WSiC2 (space group P3m1), Sb substituting for W (site 1 of 2), 1 in 8; PBEsol; ΔE_sub: 2.53 eV
ordered HfS1.5Se0.5 (space group P3m1, trigonal), In atom occupying a Hf lattice site (In_{Hf}) (next to 6 S), 1/8 substitution; TPSS (remark: doubtful: it includes the strain energy of another functional's geometry); ΔE_sub: 4.57 eV
Hf2CN (space group R-3m, rhombohedral), S atom occupying a N lattice site (S_{N}), 1/7 substitution; SevenNet-l3i5 (machine-learned potential); ΔE_sub: 1.38 eV
NbMo3Se8 (space group Pmm2), Te substituting for Se (site 3 of 4), 1 in 16; PBE (remark: doubtful: it includes the strain energy of another functional's geometry); ΔE_sub: 0.60 eV